[rev-vdW-DF2//r2SCAN+rVV10] amorphous Al2O3 with 7.2 OH per nm², MoO2Cl2 adsorbed on a full inhibitor layer of (dimethylamino)dimethyl(3,3,3-trifluoropropyl)silane (bound by SiMe2(C2H4CF3)(NMe2) + H* → SiC5H10F3* + C2H7N; 1.8 per nm²), 1.11 nm² cell (remark: not checked against measurements; one patch of a glass that a learned potential made; the slab has a lower form): adsorption energy of the intact molecule, negative when bound = -0.37 eV